DFT results

[DFT-HSE06] hexagonal lanthanum oxide (P3̄m1), Oᵢ-Ge_La complex, charge +2, spin 1/2, about C1 symmetry, nucleus: O with 1 Ge at 1.77 Å and 3 La at 2.64 to 2.65 Å, 2.71 Å from the atom with the most spin: site-projected net spin of p character (PAW sphere) = 0.017 electrons
[HSE06 (relaxed in HSE06)] an interstitial O2 molecule in amorphous In-Ga-Zn oxide (In:Ga:Zn = 1:1:2), at a site beside a void where it rests at charge 0 as a triplet O2 molecule, with O bonded to Zn at 2.38 Å, Zn at 2.41 Å, and O bonded to no metal, Fermi level at the conduction band minimum, against O2 gas (remark: a learned potential made the glass; not checked against measurements, and a related check on crystals missed; without dispersion; one site in one model): defect formation energy E^f[X^q] for q = 0 = 1.77 eV, defect formation energy E^f[X^q] for q = -1 = 1.12 eV, defect formation energy E^f[X^q] for q = -2 = 0.35 eV
[DFT-r2SCAN] amorphous 4:1:1 indium-gallium-zinc oxide, Ga atom (bonded to 5 O; 3.79 Å from the defect) at an O vacancy with one H 3.5 Å away (charge -1; as H on metal; the missing O was bonded to 2 In and 1 Ga; the metals nearest to the vacant site are In at 1.7 Å, In at 1.8 Å, In at 2.1 Å, In at 3.0 Å and In at 3.6 Å) (remark: not checked against measurements; a learned potential made the glass; it may ionize in a larger cell; metals trap two of the electrons, and in HSE06 such forms are almost never as stable as charge +1; without the cell's charged background, about 0.2 eV higher per unit of positive charge; with the core hole its sign may differ): initial-state Ga 1s core-level binding energy shift relative to the Ga average in the defect-free film = -0.04 eV, initial-state gallium 1s core-electron binding energy minus that of the same atom without the defect = -0.12 eV
[DFT-HSE06] α-Al2O3 (R-3c), Cl on O's site next to Zr on Al's site, charge 0, spin 1, about C1 symmetry, nucleus: Zr with 5 O at 2.11 to 2.31 Å and 1 Cl at 2.35 Å, part of the defect and with the most spin (remark: hardly checked against measurements for such a metal; the ground state is unsure; much of the isotropic part may be the PAW potential's error; the isotropic part is numerically unsure by about 3 MHz; the orbital term is left out, and may be large; the isotropic part lacks core polarization): ⁹¹Zr Fermi contact term A_iso = 100 MHz